Task: estimate the scalar-relativistic r²SCAN result for an isolated pair of neutral Li and Be atoms (lowest electronic state found).
Answer: energy separation of the two lowest-lying electronic configurations found at an internuclear distance of 0.1 Å 0.12 eV, energy separation of the two lowest-lying electronic configurations found at an internuclear distance of 0.2 Å 0.56 eV, energy separation of the two lowest-lying electronic configurations found at an internuclear distance of 0.3 Å 0.41 eV, energy separation of the two lowest-lying electronic configurations found at an internuclear distance of 0.35 Å 0.71 eV, energy separation of the two lowest-lying electronic configurations found at an internuclear distance of 0.4 Å 0.93 eV and energy separation of the two lowest-lying electronic configurations found at an internuclear distance of 1 Å 0.79 eV

Q: What does scalar-relativistic r²SCAN give for an isolated pair of neutral Ar and Sr atoms (lowest electronic state found)?
A: The energy separation of the two lowest-lying electronic configurations found at an internuclear distance of 0.25 Å is 0.87 eV, the energy separation of the two lowest-lying electronic configurations found at an internuclear distance of 0.3 Å is 0.63 eV, the energy separation of the two lowest-lying electronic configurations found at an internuclear distance of 0.35 Å is 0.54 eV, the energy separation of the two lowest-lying electronic configurations found at an internuclear distance of 0.9 Å is 0.35 eV, the energy separation of the two lowest-lying electronic configurations found at an internuclear distance of 1 Å is 0.32 eV and the energy separation of the two lowest-lying electronic configurations found at an internuclear distance of 1.1 Å is 0.06 eV.

Task: estimate the scalar-relativistic r²SCAN result for the isolated neutral W–Os diatomic system (lowest-energy electronic state found).
Answer: energy separation of the two lowest-lying electronic configurations found at an internuclear distance of 0.45 Å 0.36 eV, energy separation of the two lowest-lying electronic configurations found at an internuclear distance of 0.5 Å 0.68 eV, energy separation of the two lowest-lying electronic configurations found at an internuclear distance of 0.6 Å 0.14 eV, energy separation of the two lowest-lying electronic configurations found at an internuclear distance of 0.7 Å 0.62 eV, energy separation of the two lowest-lying electronic configurations found at an internuclear distance of 0.9 Å 0.23 eV and energy separation of the two lowest-lying electronic configurations found at an internuclear distance of 1 Å 0.36 eV

Task: estimate the scalar-relativistic r²SCAN result for the isolated neutral Li–Zr diatomic system (lowest-energy electronic state found).
Answer: energy separation of the two lowest-lying electronic configurations found at an internuclear distance of 2 Å 0.11 eV, energy separation of the two lowest-lying electronic configurations found at an internuclear distance of 2.2 Å 0.02 eV and energy separation of the two lowest-lying electronic configurations found at an internuclear distance of 2.4 Å 0.12 eV

Q: What does scalar-relativistic r²SCAN give for the isolated neutral Ge–Ru diatomic system (lowest-energy electronic state found)?
A: The energy separation of the two lowest-lying electronic configurations found at an internuclear distance of 1.6 Å is 0.26 eV, the energy separation of the two lowest-lying electronic configurations found at an internuclear distance of 1.8 Å is 0.77 eV and the energy separation of the two lowest-lying electronic configurations found at an internuclear distance of 2 Å is 0.35 eV.

Q: What does scalar-relativistic r²SCAN give for the isolated neutral K–W diatomic system (lowest-energy electronic state found)?
A: The energy separation of the two lowest-lying electronic configurations found at an internuclear distance of 1.2 Å is 0.73 eV, the energy separation of the two lowest-lying electronic configurations found at an internuclear distance of 1.3 Å is 0.49 eV, the energy separation of the two lowest-lying electronic configurations found at an internuclear distance of 1.4 Å is 0.34 eV, the energy separation of the two lowest-lying electronic configurations found at an internuclear distance of 1.5 Å is 0.01 eV, the energy separation of the two lowest-lying electronic configurations found at an internuclear distance of 1.6 Å is 0.16 eV and the energy separation of the two lowest-lying electronic configurations found at an internuclear distance of 1.8 Å is 0.29 eV.

Task: estimate the scalar-relativistic r²SCAN result for an isolated pair of neutral S and Rb atoms (lowest electronic state found).
Answer: energy separation of the two lowest-lying electronic configurations found at an internuclear distance of 0.25 Å 0.24 eV, energy separation of the two lowest-lying electronic configurations found at an internuclear distance of 0.3 Å 0.96 eV, energy separation of the two lowest-lying electronic configurations found at an internuclear distance of 0.35 Å 0.48 eV, energy separation of the two lowest-lying electronic configurations found at an internuclear distance of 0.5 Å 0.23 eV, energy separation of the two lowest-lying electronic configurations found at an internuclear distance of 0.7 Å 0.41 eV and energy separation of the two lowest-lying electronic configurations found at an internuclear distance of 0.8 Å 0.32 eV

Task: estimate the scalar-relativistic r²SCAN result for the isolated neutral In–Lu diatomic system (lowest-energy electronic state found).
Answer: energy separation of the two lowest-lying electronic configurations found at an internuclear distance of 1.5 Å 0.06 eV, energy separation of the two lowest-lying electronic configurations found at an internuclear distance of 1.6 Å 0.14 eV, energy separation of the two lowest-lying electronic configurations found at an internuclear distance of 1.8 Å 0.02 eV, energy separation of the two lowest-lying electronic configurations found at an internuclear distance of 2 Å 0.28 eV, energy separation of the two lowest-lying electronic configurations found at an internuclear distance of 2.2 Å 0.65 eV and energy separation of the two lowest-lying electronic configurations found at an internuclear distance of 2.4 Å 0.93 eV

Task: estimate the scalar-relativistic r²SCAN result for the isolated neutral Co–Xe diatomic system (lowest-energy electronic state found).
Answer: energy separation of the two lowest-lying electronic configurations found at an internuclear distance of 2.4 Å 0.03 eV, energy separation of the two lowest-lying electronic configurations found at an internuclear distance of 2.6 Å 0.02 eV and energy separation of the two lowest-lying electronic configurations found at an internuclear distance of 2.8 Å 0.03 eV

Q: What does scalar-relativistic r²SCAN give for the isolated neutral Rh–W diatomic system (lowest-energy electronic state found)?
A: The energy separation of the two lowest-lying electronic configurations found at an internuclear distance of 0.4 Å is 0.25 eV, the energy separation of the two lowest-lying electronic configurations found at an internuclear distance of 0.45 Å is 0.49 eV, the energy separation of the two lowest-lying electronic configurations found at an internuclear distance of 0.5 Å is 0.95 eV, the energy separation of the two lowest-lying electronic configurations found at an internuclear distance of 0.6 Å is 0.08 eV, the energy separation of the two lowest-lying electronic configurations found at an internuclear distance of 0.7 Å is 0.30 eV and the energy separation of the two lowest-lying electronic configurations found at an internuclear distance of 0.8 Å is 0.07 eV.

Q: What does scalar-relativistic r²SCAN give for the isolated neutral Si–Si diatomic system (lowest-energy electronic state found)?
A: The energy separation of the two lowest-lying electronic configurations found at an internuclear distance of 1.8 Å is 0.26 eV and the energy separation of the two lowest-lying electronic configurations found at an internuclear distance of 2 Å is 0.35 eV.

Task: estimate the scalar-relativistic r²SCAN result for the isolated neutral Zr–Zr diatomic system (lowest-energy electronic state found).
Answer: energy separation of the two lowest-lying electronic configurations found at an internuclear distance of 0.3 Å 0.83 eV, energy separation of the two lowest-lying electronic configurations found at an internuclear distance of 0.4 Å 0.21 eV, energy separation of the two lowest-lying electronic configurations found at an internuclear distance of 1 Å 0.33 eV, energy separation of the two lowest-lying electronic configurations found at an internuclear distance of 1.2 Å 0.01 eV, energy separation of the two lowest-lying electronic configurations found at an internuclear distance of 1.3 Å 0.16 eV and energy separation of the two lowest-lying electronic configurations found at an internuclear distance of 1.4 Å 0.56 eV

Q: What does scalar-relativistic r²SCAN give for the isolated neutral V–V diatomic system (lowest-energy electronic state found)?
A: The energy separation of the two lowest-lying electronic configurations found at an internuclear distance of 1.2 Å is 0.42 eV, the energy separation of the two lowest-lying electronic configurations found at an internuclear distance of 1.3 Å is 0.08 eV, the energy separation of the two lowest-lying electronic configurations found at an internuclear distance of 1.4 Å is 0.13 eV, the energy separation of the two lowest-lying electronic configurations found at an internuclear distance of 1.5 Å is 0.49 eV and the energy separation of the two lowest-lying electronic configurations found at an internuclear distance of 1.6 Å is 0.02 eV.

Task: estimate the scalar-relativistic r²SCAN result for an isolated pair of neutral In and Re atoms (lowest electronic state found).
Answer: energy separation of the two lowest-lying electronic configurations found at an internuclear distance of 1 Å 0.30 eV, energy separation of the two lowest-lying electronic configurations found at an internuclear distance of 1.1 Å 0.32 eV, energy separation of the two lowest-lying electronic configurations found at an internuclear distance of 1.2 Å 0.11 eV, energy separation of the two lowest-lying electronic configurations found at an internuclear distance of 1.3 Å 0.08 eV, energy separation of the two lowest-lying electronic configurations found at an internuclear distance of 1.4 Å 0.65 eV and energy separation of the two lowest-lying electronic configurations found at an internuclear distance of 1.5 Å 0.47 eV

Task: estimate the scalar-relativistic r²SCAN result for the isolated neutral H–Cd diatomic system (lowest-energy electronic state found).
Answer: energy separation of the two lowest-lying electronic configurations found at an internuclear distance of 0.6 Å 0.62 eV and energy separation of the two lowest-lying electronic configurations found at an internuclear distance of 0.7 Å 0.80 eV

Task: estimate the scalar-relativistic r²SCAN result for the isolated neutral Sn–Hg diatomic system (lowest-energy electronic state found).
Answer: energy separation of the two lowest-lying electronic configurations found at an internuclear distance of 2.2 Å 0.96 eV, energy separation of the two lowest-lying electronic configurations found at an internuclear distance of 2.4 Å 0.99 eV and energy separation of the two lowest-lying electronic configurations found at an internuclear distance of 2.6 Å 0.78 eV

Task: estimate the scalar-relativistic r²SCAN result for an isolated pair of neutral As and Pb atoms (lowest electronic state found).
Answer: energy separation of the two lowest-lying electronic configurations found at an internuclear distance of 0.35 Å 0.32 eV, energy separation of the two lowest-lying electronic configurations found at an internuclear distance of 0.4 Å 0.14 eV, energy separation of the two lowest-lying electronic configurations found at an internuclear distance of 0.45 Å 0.63 eV, energy separation of the two lowest-lying electronic configurations found at an internuclear distance of 0.5 Å 0.13 eV, energy separation of the two lowest-lying electronic configurations found at an internuclear distance of 0.7 Å 0.91 eV and energy separation of the two lowest-lying electronic configurations found at an internuclear distance of 2 Å 0.88 eV

Q: What does scalar-relativistic r²SCAN give for the isolated neutral He–Cl diatomic system (lowest-energy electronic state found)?
A: The energy separation of the two lowest-lying electronic configurations found at an internuclear distance of 2 Å is 0.56 eV, the energy separation of the two lowest-lying electronic configurations found at an internuclear distance of 2.2 Å is 0.29 eV, the energy separation of the two lowest-lying electronic configurations found at an internuclear distance of 2.4 Å is 0.15 eV and the energy separation of the two lowest-lying electronic configurations found at an internuclear distance of 2.6 Å is 0.08 eV.

Task: estimate the scalar-relativistic r²SCAN result for the isolated neutral Cr–Rh diatomic system (lowest-energy electronic state found).
Answer: energy separation of the two lowest-lying electronic configurations found at an internuclear distance of 1.6 Å 0.18 eV, energy separation of the two lowest-lying electronic configurations found at an internuclear distance of 1.8 Å 0.31 eV and energy separation of the two lowest-lying electronic configurations found at an internuclear distance of 2 Å 0.21 eV

Q: What does scalar-relativistic r²SCAN give for the isolated neutral Y–Sb diatomic system (lowest-energy electronic state found)?
A: The energy separation of the two lowest-lying electronic configurations found at an internuclear distance of 1.4 Å is 0.67 eV, the energy separation of the two lowest-lying electronic configurations found at an internuclear distance of 1.5 Å is 0.56 eV, the energy separation of the two lowest-lying electronic configurations found at an internuclear distance of 1.6 Å is 0.30 eV, the energy separation of the two lowest-lying electronic configurations found at an internuclear distance of 1.8 Å is 0.04 eV, the energy separation of the two lowest-lying electronic configurations found at an internuclear distance of 2 Å is 0.20 eV and the energy separation of the two lowest-lying electronic configurations found at an internuclear distance of 2.2 Å is 0.49 eV.

Task: estimate the scalar-relativistic r²SCAN result for the isolated neutral Al–Cs diatomic system (lowest-energy electronic state found).
Answer: energy separation of the two lowest-lying electronic configurations found at an internuclear distance of 2.6 Å 0.85 eV and energy separation of the two lowest-lying electronic configurations found at an internuclear distance of 2.8 Å 0.50 eV

Task: estimate the scalar-relativistic r²SCAN result for the isolated neutral Sr–W diatomic system (lowest-energy electronic state found).
Answer: energy separation of the two lowest-lying electronic configurations found at an internuclear distance of 1.5 Å 0.37 eV, energy separation of the two lowest-lying electronic configurations found at an internuclear distance of 1.6 Å 0.68 eV, energy separation of the two lowest-lying electronic configurations found at an internuclear distance of 1.8 Å 0.62 eV, energy separation of the two lowest-lying electronic configurations found at an internuclear distance of 2 Å 0.08 eV, energy separation of the two lowest-lying electronic configurations found at an internuclear distance of 2.2 Å 0.35 eV and energy separation of the two lowest-lying electronic configurations found at an internuclear distance of 2.4 Å 0.14 eV

Task: estimate the scalar-relativistic r²SCAN result for the isolated neutral H–Ga diatomic system (lowest-energy electronic state found).
Answer: energy separation of the two lowest-lying electronic configurations found at an internuclear distance of 0.6 Å 0.20 eV, energy separation of the two lowest-lying electronic configurations found at an internuclear distance of 0.7 Å 0.15 eV, energy separation of the two lowest-lying electronic configurations found at an internuclear distance of 0.8 Å 0.48 eV and energy separation of the two lowest-lying electronic configurations found at an internuclear distance of 0.9 Å 0.76 eV

Q: What does scalar-relativistic r²SCAN give for the isolated neutral Cu–Pt diatomic system (lowest-energy electronic state found)?
A: The energy separation of the two lowest-lying electronic configurations found at an internuclear distance of 1.8 Å is 0.26 eV, the energy separation of the two lowest-lying electronic configurations found at an internuclear distance of 2 Å is 0.15 eV and the energy separation of the two lowest-lying electronic configurations found at an internuclear distance of 2.2 Å is 0.08 eV.

Q: What does scalar-relativistic r²SCAN give for the isolated neutral Ca–Co diatomic system (lowest-energy electronic state found)?
A: The energy separation of the two lowest-lying electronic configurations found at an internuclear distance of 0.25 Å is 0.19 eV, the energy separation of the two lowest-lying electronic configurations found at an internuclear distance of 0.35 Å is 0.45 eV, the energy separation of the two lowest-lying electronic configurations found at an internuclear distance of 0.4 Å is 0.09 eV, the energy separation of the two lowest-lying electronic configurations found at an internuclear distance of 0.5 Å is 0.72 eV, the energy separation of the two lowest-lying electronic configurations found at an internuclear distance of 0.6 Å is 0.78 eV and the energy separation of the two lowest-lying electronic configurations found at an internuclear distance of 1.6 Å is 0.49 eV.

Task: estimate the scalar-relativistic r²SCAN result for the isolated neutral Na–Os diatomic system (lowest-energy electronic state found).
Answer: energy separation of the two lowest-lying electronic configurations found at an internuclear distance of 1.6 Å 0.10 eV, energy separation of the two lowest-lying electronic configurations found at an internuclear distance of 1.8 Å 0.39 eV, energy separation of the two lowest-lying electronic configurations found at an internuclear distance of 2 Å 0.35 eV, energy separation of the two lowest-lying electronic configurations found at an internuclear distance of 2.2 Å 0.24 eV and energy separation of the two lowest-lying electronic configurations found at an internuclear distance of 2.4 Å 0.15 eV

Q: What does scalar-relativistic r²SCAN give for the isolated neutral Tc–Sb diatomic system (lowest-energy electronic state found)?
A: The energy separation of the two lowest-lying electronic configurations found at an internuclear distance of 1.4 Å is 0.20 eV, the energy separation of the two lowest-lying electronic configurations found at an internuclear distance of 1.5 Å is 0.39 eV, the energy separation of the two lowest-lying electronic configurations found at an internuclear distance of 1.6 Å is 0.20 eV, the energy separation of the two lowest-lying electronic configurations found at an internuclear distance of 1.8 Å is 0.04 eV, the energy separation of the two lowest-lying electronic configurations found at an internuclear distance of 2 Å is 0.02 eV and the energy separation of the two lowest-lying electronic configurations found at an internuclear distance of 2.2 Å is 0.20 eV.

Q: What does scalar-relativistic r²SCAN give for the isolated neutral Mg–Ag diatomic system (lowest-energy electronic state found)?
A: The energy separation of the two lowest-lying electronic configurations found at an internuclear distance of 1.6 Å is 0.99 eV.

Task: estimate the scalar-relativistic r²SCAN result for the isolated neutral Ga–Tl diatomic system (lowest-energy electronic state found).
Answer: energy separation of the two lowest-lying electronic configurations found at an internuclear distance of 0.35 Å 0.18 eV, energy separation of the two lowest-lying electronic configurations found at an internuclear distance of 0.4 Å 0.14 eV, energy separation of the two lowest-lying electronic configurations found at an internuclear distance of 1 Å 0.91 eV, energy separation of the two lowest-lying electronic configurations found at an internuclear distance of 1.1 Å 0.49 eV, energy separation of the two lowest-lying electronic configurations found at an internuclear distance of 1.8 Å 0.95 eV and energy separation of the two lowest-lying electronic configurations found at an internuclear distance of 2 Å 0.90 eV

Q: What does scalar-relativistic r²SCAN give for an isolated pair of neutral Sr and Sb atoms (lowest electronic state found)?
A: The energy separation of the two lowest-lying electronic configurations found at an internuclear distance of 0.3 Å is 0.04 eV, the energy separation of the two lowest-lying electronic configurations found at an internuclear distance of 0.35 Å is 0.21 eV, the energy separation of the two lowest-lying electronic configurations found at an internuclear distance of 0.4 Å is 0.53 eV, the energy separation of the two lowest-lying electronic configurations found at an internuclear distance of 0.45 Å is 0.34 eV, the energy separation of the two lowest-lying electronic configurations found at an internuclear distance of 0.5 Å is 0.58 eV and the energy separation of the two lowest-lying electronic configurations found at an internuclear distance of 0.6 Å is 0.47 eV.

Q: What does scalar-relativistic r²SCAN give for the isolated neutral C–Ga diatomic system (lowest-energy electronic state found)?
A: The energy separation of the two lowest-lying electronic configurations found at an internuclear distance of 1 Å is 0.07 eV, the energy separation of the two lowest-lying electronic configurations found at an internuclear distance of 1.1 Å is 0.54 eV, the energy separation of the two lowest-lying electronic configurations found at an internuclear distance of 1.4 Å is 0.45 eV, the energy separation of the two lowest-lying electronic configurations found at an internuclear distance of 1.5 Å is 0.07 eV and the energy separation of the two lowest-lying electronic configurations found at an internuclear distance of 1.6 Å is 0.51 eV.

Task: estimate the scalar-relativistic r²SCAN result for an isolated pair of neutral C and Te atoms (lowest electronic state found).
Answer: energy separation of the two lowest-lying electronic configurations found at an internuclear distance of 1.1 Å 0.72 eV